Simulation summary

Within r2SCAN+rVV10, the reaction Hf-N + H2O → Hf-OH + H-N of one molecule with one Hf-N bond in vitreous Hf2Si2O5N2 (at one 2.01 Å bond picked for a low transition state, with the attacked Hf bonded to 3 O and 2 N, and the leaving N to 4 Hf at angles of 96°, 103° and 151° to the bond, with the molecule beside it, before it reacts) (remark: a learned potential made the glass; other bonds change too) is found to have a Hf···N separation of the attacked centre and the leaving atom of 2.04 Å, a d(Hf–O) between the attacked atom and the O from the molecule of 2.59 Å, a distance between the O of the molecule and the transferred H of 0.99 Å and a distance between the leaving N and the transferred H of 2.35 Å.